Calculated properties

WC gives PbSn (space group Pmma) (remark: doubtful: it includes the strain energy of another functional's geometry) an enthalpy of formation of 0.17 eV per atom.

Experimentally, TiO2 (rutile, P42/mnm) has a shear modulus of 111.5 GPa (polycrystal, 298 K) and a Young's modulus of 293 GPa. LDA gives TiO2 (anatase) a Voigt–Reuss–Hill shear modulus of 50.26 GPa, an E_Hill of 138.7 GPa, a stiffness matrix element C11 of 389.8 GPa, a stiffness matrix element C12 of 174.4 GPa, a stiffness matrix element C13 of 159.4 GPa and a stiffness matrix element C33 of 171.2 GPa.